{"compound": "Ir4HgGa3", "space_group": "P4/mmm, No. 123", "method": "DFT-PBEsol", "atomic volume [A^3/atom]": 14.5}
{"compound": "HfSnS4", "space_group": "C2/m", "system": "-1.5% biaxial strain in the (100) plane", "method": "r2SCAN+D3(BJ)", "atomic volume [A^3/atom]": 22.3}
{"compound": "Nb5B6", "space_group": "Cmmm, No. 65", "method": "CHGNet 0.3.0 (machine-learned potential)", "atomic volume [A^3/atom]": 11.0}
{"compound": "LaMg5Ga2", "space_group": "Immm, No. 71", "method": "DFT-PBEsol", "atomic volume [A^3/atom]": 22.6}